Simulation summary

InGaZnO4 (P2/m), Al-Al pair (Al(Ga)–Al(Ga)), Ga and Zn ordered in rows, charge 0, atom: Al with 5 O at 1.81 to 2.07 Å, part of the defect
functional: DFT (r2SCAN)
ground-state partial charge on aluminum from Bader analysis: 2.50 e

interstitially incorporated Al in amorphous AlN, charge 0, mean over cells
functional: DFT (r2SCAN)
remark: a learned potential made the glass; charge or spin leaves the guest in some cells
Bader charge of Al at the migration saddle point: 2.08 e
total magnetization at the diffusion saddle point: 1 μB
dNN(Al) at the migration transition state: 1.87 Å
strain energy of the glass at the transition state of migration: 8.83 eV

hydroxylated α-Al2O3(0001) (15.3 bridging OH/nm²), surface Al atom (bonded to 5 O; 1.3 Å below the adsorbate-free surface's top heavy atom) beside intact adsorbed SnBr4, coverage 0.73 per nm²
functional: r2SCAN on r2SCAN+rVV10 geometries
remark: a bond of the surface opens
initial-state Bader charge of Al (no core hole): 2.51 e
final-state partial charge on Al from Bader analysis, including the charge of the core hole: 2.96 e

interstitial Al in fluorinated silica glass (SiOF) containing 7% F, charge +2, mean over cells' lowest sites
functional: DFT (r2SCAN)
remark: the glass is a bond-switching model
atoms-in-molecules (AIM) charge on Al: 1.89 e
N↑ − N↓: 1 μB

α-cristobalite SiO2(101) with 4.9 F per nm², Al atom (bonded to 2 C and Cl, and to F of the surface) of intact adsorbed AlMe2Cl, coverage 0.61 per nm²
functional: r2SCAN on r2SCAN+rVV10 geometries
initial-state Bader charge of Al (no core hole): 2.31 e
final-state partial charge on Al from Bader analysis, including the charge of the core hole: 2.40 e
Bader electrons gained by the adsorbate upon core-hole creation (overestimates the charge transfer): 0.08

InAs (F-43m), Al solute atom at an In lattice site, coherent TB on (111),, a rotation twin, charge 0
functional: DFT (r2SCAN)
net atomic charge of Al from Bader analysis, site nearest the fault plane: 2.06 e
dNN(Al), site closest to fault plane: 2.496 Å
net atomic charge of Al from Bader analysis, far from the fault: 2.06 e
nearest-neighbor distance of Al far from the fault: 2.494 Å
defect relaxation volume away from the fault, in the bulk-like region: -12.9 Å3

pristine AlN(10-10), surface Al atom (bonded to 3 N, and to F of the adsorbate; 0.1 Å above the adsorbate-free surface's top heavy atom) beside reacted HF (split into F (on Al) and H (on N)), coverage 1.08 per nm²
functional: r2SCAN on r2SCAN+rVV10 geometries
remark: other products may be lower
initial-state Bader charge of Al (no core hole): 2.44 e
final-state partial charge on Al from Bader analysis, including the charge of the core hole: 2.81 e

Al substituting for Ti in amorphous Ti35Al15N50, mean over sites
functional: DFT (r2SCAN)
remark: a learned potential made the glass
atoms-in-molecules (AIM) charge on Al: 2.44 e
QTAIM atomic volume of Al: 4.2 Å3
local magnetic moment of Al: 0.0 μB
nearest-neighbour distance from Al: 1.88 Å

bare RuAl(110), surface Al atom (bonded to 6 Ru and 3 Al, and to N, C and Co of the adsorbate; 0.2 Å below the adsorbate-free surface's top heavy atom) beside intact adsorbed Co(CO)3(NO), coverage 1.00 per nm²
functional: r2SCAN on r2SCAN+rVV10 geometries
remark: at best metastable, as a reacted form is lower
initial-state Bader charge of Al (no core hole): 2.07 e
final-state partial charge on Al from Bader analysis, including the charge of the core hole: 0.86 e

TiN (Fm-3m), Al interstitial
functional: DFT (r2SCAN)
partial charge on aluminum from Bader analysis: 2.43 e
magnetic moment on the Al atom: 0.0 μB
trace of the relaxation volume tensor: 18.6 Å3
nearest Al–N separation: 1.80 Å
nearest Al–Ti separation: 2.27 Å

Ru(0001) with one fcc-bound H atom per top-layer Ru atom, Al atom (in C4H10AlO; bonded to O and C, and to 2 Ru of the surface) of reacted AlMe2(OiPr) (split into C4H10AlO (on Ru) and CH4 (with H from the slab, with no bond to the surface)), coverage 0.99 per nm²
functional: r2SCAN on r2SCAN+rVV10 geometries
remark: other products may be lower
initial-state Bader charge of Al (no core hole): 2.18 e
final-state partial charge on Al from Bader analysis, including the charge of the core hole: 1.61 e
Bader electrons gained by the adsorbate upon core-hole creation (overestimates the charge transfer): 1.37

an extra Al atom in amorphous SiO2, charge 0, mean over cells' lowest sites
functional: DFT (r2SCAN)
remark: a learned potential made the glass
atoms-in-molecules (AIM) charge on Al: 2.48 e
N↑ − N↓: 1 μB